Computed values

1. In₃GaAl₂N₆ (P3m1, #156), uniaxially strained by -0.75% along [11̄00]: GGA-PBEsol hole mass (harmonic mean over directions) 0.504 m_e, energy relative to the unstrained cell 0.414 meV/atom, uniaxial stress, positive in tension -1.531 GPa
2. CdZn2O3 (P63mc), +0.8% uniaxial strain along [0001]: PET-OMAD-S (machine-learned potential) volume 13 Å³ per atom